Computed values

With r²SCAN, we obtain for the (010) surface of ZrTi2N3 in Immm (6.5 Å film) an E_vac − E_F of 2.5 eV. With PBE+D3(BJ), we obtain for a free-standing 2D crystal of FeNbSe4 in Cm (2-layer) (remark: doubtful) a total density of states (TDOS) at E_F of 0.294 states/eV per atom.